First-principles data

Within r²SCAN+rVV10, one H2O molecule in amorphous silicon oxycarbide with 9% C and no H (modelled as Si42C10O64) (at one cell's bottleneck, in a ring of 9 Si and 9 O atoms, centred 2.36 Å from the nearest atom of the undisturbed glass, closest contact H to O 1.71 Å) (remark: not checked against measurements; the glass is a bond-switching model; for the intact gas, which may also react with the glass) is found to have a barrier to permeation (highest point of the easiest path through the glass, relative to the free gas) of -0.01 eV, a barrier to diffusion (highest point of the easiest path through the glass, relative to the lowest site) of 0.84 eV and a zero-point correction to the barrier to permeation of 0.10 eV. Cl on C's site next to a vacancy of C in 4H-SiC (P63mc) (4H polytype, charge +2, spin 1/2, on the quasi-cubic site of C and the quasi-cubic site of C, about C1 symmetry, nucleus: Si with 3 C at 1.87 to 1.91 Å and 1 Si at 2.62 Å, 3.2 Å from the atom with the most spin) was studied in PBEsol on HSE06 geometries (remark: the isotropic part lacks core polarization), where its isotropic ²⁹Si hyperfine coupling a equals -175 MHz and its axial ²⁹Si hyperfine coupling b (A∥ = a + 2b) equals -20.4 MHz. the gas-phase dissociation LaCl3(NHMe2)⁺ (in loosely held pieces) → LaCl3⁺ + HNMe2 was studied in ωB97M-V//ωB97X-D3(BJ) (remark: not checked against measurements), where its dissociation energy at 0 K equals 2.71 eV. The reaction [CH3O]* + Ru(dmbd)(CO)3 → [CH3O]Ru(dmbd)(CO)2* + CO (Ru(dmbd)(CO)3 = tricarbonyl(2,3-dimethylbutadiene)ruthenium) at a full inhibitor layer of trimethoxy(propyl)silane (bound by Si(nPr)(OMe)3 → SiC5H13O2* + CH3O*; 1.7 per nm²) on clean (100) surface of TiN (1.78 nm² slab cell, gas phase at 10 Pa) was studied in transition-state theory on r²SCAN+rVV10 (remark: not checked against measurements; its electronic state is in doubt; with estimated vibrations), where its log10 of the net rate per site in s⁻¹, ignoring competing reactions (150 °C) equals -24.7, its log10 of the net rate per site in s⁻¹, ignoring competing reactions (250 °C) equals -20.5 and its log10 of the net rate per site in s⁻¹, ignoring competing reactions (350 °C) equals -17.6. An O atom (bonded to 1 Ga and 2 Zn at 1.81 to 1.98 Å) in reduced-density amorphous InGaZnO4 (ρ = 5.24 g cm⁻³) (quenched, defect-free, sample ID 6) was studied in LAK on r²SCAN geometries (remark: such values missed their lab check; a learned potential made the glass), where its quadrupole coupling C_Q of ¹⁷O equals 4.89 MHz. Within HSE06, an Si2N• center near the Si3N4/Si(001) interface (d_int = 0.1 Å (in a-Si3N4, from interface #2)) (remark: one site in one model; this method missed its lab check) is found to have an isotropic N-14 hyperfine coupling of the atom with the most spin (charge state 0) of 17.2 MHz. Within r²SCAN+rVV10, a C atom (bonded to 3 H and C; one of 12 alike) of gaseous tris(N,N'-diisopropylformamidinato)yttrium (Y(iPr-fmd)3) (isolated-molecule calculation) is found to have a bond length C-H of 1.09 Å and a bond length C-C of 1.53 Å. Within B3LYP-D4/C-PCM, the aqueous cleavage of the Ge-O bond of Ge(OH)3-OSiH3 (a cluster model of SiGe's oxide) by water (helped by NH3) (1 M etchant, 3 more waters treated explicitly, associative channel) (remark: this method missed its lab check) is found to have a Gibbs energy rise at 25 °C (between the two points that set ωB97M-V's barrier) of 35.6 kJ/mol.